Simulation summary

Within DFT (r2SCAN), monoclinic YRh2H6 (C2/m) is found to have a modulus of rigidity of 23 GPa and a Young modulus of 64 GPa.